Calculated properties

HfV2C3 (space group P-3m1) by HSE -> computed band gap 0.00 eV